Computed values

| Crystal | Case | Theory | Result |
|---|---|---|---|
| reactant complex of the gas-phase ligand exchange BH(CH3)2 + BH3 → BH2CH3 + BH2CH3 | singlet state | ωB97X-D3(BJ) | r_B–C (bond cleaved in the reaction) 1.58 Å; Mayer bond order of the reaction's scissile B–C bond 1.24; r_B–H (bond cleaved in the reaction) 1.29 Å; Mayer bond order of the reaction's scissile B–H bond 0.52; B-H bond distance (bond that forms during the reaction) 1.36 Å; Mayer bond order of the B–H bond formed in the reaction 0.42 |
| activated complex in the gas-phase protolytic reaction between BI2CH3 and HI that yields BI3 and CH4 | reaction path with 2S+1 = 1 | ωB97X-D3(BJ) | B-C distance (breaking bond) 1.71 Å; order of the breaking boron-carbon bond from Mayer analysis 0.85; H-I distance (breaking bond) 1.86 Å; order of the breaking hydrogen-iodine bond from Mayer analysis 0.46; forming B–I bond length 2.45 Å; Mayer bond order of the incipient B···I bond 0.68 |